Calculated properties

Ca2Cu2Sn in C2/c, (100) surface, 14.1 Å film by r²SCAN+rVV10 -> mean density of states in a window of roughly ±0.2 eV centred on EF 0.410 states/eV per atom
monoclinic InBiO₄ in P2/c, monoclinic, chlorine replacing oxygen (next to 2 Bi and 1 In), 1 out of 16 by r²SCAN -> lattice parameter along the a axis 5.028 Å, lattice parameter b 6.003 Å, c-axis lattice parameter 5.503 Å, average bond length at the dopant site (3 nearest neighbors) 2.555 Å, atomic volume change ΔΩ/Ω0 5.860 %
Y2Co5Ni5 in Pmmm, Pd substituting for Ni (next to 4 Co and 4 Ni), 1 in 10 by PBEsol+DMFT -> largest long-lived d-shell local moment in the paramagnetic state 0.871 μB, instantaneous d-shell moment (maximum over sites) 1.628 μB
FePdNi6 in P-6m2, neutral Ni vacancy (site 1 of 2), 24-atom cell by BEEF-vdW (remark: doubtful) -> total magnetization of the cell 19.87 μB
Sc5MnCu4 in P4/mmm by LDA -> total magnetic moment per atom 0.12 μB/atom
tetragonal Ti₄Ru₅Ge in P4/mmm, tetragonal, (110) surface plane, d_slab = 8.6 Å by HISS -> computed band-gap energy 0.00 eV
tetragonal MoPd₉Ag₂ in P4/mmm, tetragonal by OFR2 -> mean density of states in a window of roughly ±0.4 eV centred on EF 0.979 states/eV per atom
rhombohedral GeSb₂Te₄ in R3m, rhombohedral by HSE06 -> computed band-gap energy 0.43 eV